Task: estimate the r2SCAN meta-GGA result for barium incorporated on the thorium sublattice in WThB4 [No. 65] (1 of 4 replaced).
Answer: lattice constant a 7.584 Å, lattice constant b 9.737 Å, lattice constant c 3.772 Å, mean distance from the doped site to its 18 nearest neighbours 2.966 Å and change in volume per atom 2.109 %

Task: estimate the DFT (PBE) result for AuPdSn<sub>2</sub>(10-10) [No. 164] (3.7 Å thick) (remark: doubtful: the k-mesh, or the interpolation on it, may be too coarse).
Answer: density of states within about 0.2 eV of the Fermi level 0.545 states/eV per atom